{"compound": "Si vacancy with added H near the interface of SiO2 on 4H-SiC(11-20)", "system": "2.3 Å into the 4H-SiC from interface 1", "method": "r2SCAN meta-GGA", "remark": "one site in one model; the defect moves or rebonds away from this site; its rebonding leaves an atom further out short of a bond; the passivant doesn't stay bonded at the defect; its depth differs with its charge; not checked against measurements", "energy gained by moving H from an interstitial site 6.8 Å into 4H-SiC to the bound site, E_F at the valence-band edge of 4H-SiC [eV]": 1.80, "energy to release H into an interstitial site 6.8 Å into 4H-SiC, Fermi level mid-gap in 4H-SiC [eV]": 3.70}